F adatom on Cl-terminated Ge(100)(2×1), both atoms of each dimer bearing one Cl, areal density of adsorbates: 0.78 nm⁻² by r2SCAN+rVV10 (remark: a bond of the surface opens) -> shortest bond from adsorbate F to surface Ge 1.77 Å